Computed values

diffusion of the interstitial H along the coincidence interface of Si-terminated CoSi2(111) with Ta-terminated WC-type TaN(0001), periodic interface cell with 7:12 surface cells, 10.9° between the lattices, TaN strain -2.2% × -2.2% by RPBE (remark: the same calculation in r2SCAN missed its lab check; an idealized interface) → migration barrier (along [-101]) 1.08 eV, migration barrier (along [1-21]) 1.08 eV, migration barrier in the easiest direction minus the bulk's 0.87 eV, migration barrier in the easiest direction minus the bulk's, plus the segregation energy -0.32 eV
TiAlN2 in I41/amd, diffusion of interstitial Re, atomically ordered alloy by optB86b-vdW on r²SCAN geometries (remark: not checked against measurements) → migration barrier (in all three dimensions) 1.55 eV, solution energy at the highest saddle (against bulk Re) 12.37 eV